First-principles data

* Ag6Cs2Cu44K (P-3m1): DFT (PBEsol) calculated VBM–CBM gap 0.00 eV